DFT results

Q: What does HSE06 give for a K_Ga center in wurtzite GaN (charge 0, spin 1, about Cs symmetry, nucleus: K with 5 N at 2.35 to 3.05 Å, part of the defect, 2.35 Å from the atom with the most spin) (remark: the isotropic part lacks core polarization)?
A: The ³⁹K hyperfine tensor eigenvalue smallest in magnitude is 9.85 MHz, the second-largest-magnitude principal hyperfine constant of ³⁹K is 15.1 MHz and the ³⁹K hyperfine tensor eigenvalue largest in magnitude is 20.9 MHz.